DFT results

With PBE+D3, we obtain for monoclinic Zn3Bi2S2Cl8 (C2/m, monoclinic) a hole mass (harmonic mean over directions) of 1.586 m_e, a shear modulus (Hill average) of 13.84 GPa, a Young's modulus (Hill average) of 36.39 GPa and a Poisson's ratio (Hill average) of 0.315.

Calculations on orthorhombic InGa2PAs2 (Imm2, orthorhombic) ((001) in-plane biaxial strain of -1%) with rSCAN yield a hole mass (harmonic mean over directions) of 0.131 m_e.

With DFT (PBE), we obtain for cubic Ca2ZrTiO6 (Fm-3m, cubic) (in the unit cell of Sr2ZrTiO6) (remark: doubtful) a hole mass (harmonic mean over directions) of 1.286 m_e.

Calculations on trigonal Sr3Hf2SnO9 (P-3m1, trigonal) with DFT (PBEsol) (remark: doubtful) yield a hole mass (harmonic mean over directions) of 1.163 m_e.

Calculations on AlHf2TaO8 (I-4) with SCAN (remark: doubtful) yield a hole mass (harmonic mean over directions) of 2.003 m_e.

Calculations on trigonal CdGe2Cl6 (P-3m1, trigonal) with optB88-vdW yield a hole mass (harmonic mean over directions) of 2.326 m_e.

Calculations on rhombohedral Ga5AlN6 (R3, rhombohedral) (ε_[0001] = -1%, uniaxial) with DFT (r2SCAN) yield a hole mass (harmonic mean over directions) of 0.502 m_e, an energy relative to the unstrained cell of 1.310 meV/atom and a uniaxial stress, positive in tension of -3.583 GPa.

With rSCAN, we obtain for rhombohedral Cs2LiLuCl6 (R-3m, rhombohedral) (ε_[11-20] = +2.4%, uniaxial) a hole mass (harmonic mean over directions) of 1.670 m_e.

With TASK, we obtain for cubic HfZr3Se8 (P-43m, cubic) (remark: doubtful) a hole mass (harmonic mean over directions) of 0.831 m_e.

With DFT (PBEsol), we obtain for rhombohedral Al2CS (R3m, rhombohedral) ((0001) in-plane biaxial strain of -3.6%) (remark: doubtful) a hole mass (harmonic mean over directions) of 0.521 m_e.

With mBJ, we obtain for ZrSnPtSe6 (R3) a hole mass (harmonic mean over directions) of 0.469 m_e.

With DFT (PBEsol), we obtain for rhombohedral LiAg3H4F8 (R-3m, rhombohedral) (pressurized to 1.5 GPa) (remark: doubtful) a hole mass (harmonic mean over directions) of 7.725 m_e.

Calculations on monoclinic CaMgZn4As4 (P2/m, monoclinic) with mBJ yield a hole mass (harmonic mean over directions) of 0.223 m_e.

Calculations on KScPb2S6 (Amm2) with DFT (PBEsol) (remark: doubtful) yield a hole mass (harmonic mean over directions) of 0.348 m_e.

Calculations on tetragonal RbMgBi (P4/nmm, tetragonal) with DFT (PBEsol) yield a hole mass (harmonic mean over directions) of 0.397 m_e, a shear modulus (Hill average) of 12.66 GPa, a Young's modulus (Hill average) of 31.33 GPa, an elastic constant C11 of 47.04 GPa and an elastic constant C12 of 7.31 GPa.

Calculations on HfZr2GeO8 (P-4m2) with DFT (PBE) yield a hole mass (harmonic mean over directions) of 1.282 m_e.